Computed values

When Mg$_2$InTaO$_6$ [#146] is calculated with r2SCAN meta-GGA, the effective mass of electrons is 1.20 m₀. We ran r²SCAN+rVV10 shifted to the HSE06 gap on PaNBr [#166] and found that its zero-frequency electronic refractive index is 3.68, its optical dielectric constant is 13.6, its optical constant n at 589 nm is 1.22, its Δn(λ → ∞) is 0.171, its birefringence Δn at 589 nm is 0.531 and its direct optical absorption onset E$_{onset}$ at 1 μm⁻¹ is 0.88 eV. When AsTeO5 [C2/c] is calculated with r2SCAN meta-GGA, the R at λ = 450 nm is 13 %, the R at λ = 550 nm is 8 %, the R at λ = 633 nm is 9 % and the R at λ = 650 nm is 12 %. When Nb$_6$Co$_{16}$Ge$_7$ [#225] is calculated with r2SCAN meta-GGA, the mean Bader atomic volume of niobium is 15.0 Å³, the mean Bader atomic volume of cobalt is 11.5 Å³ and the mean Bader atomic volume of germanium is 13.2 Å³.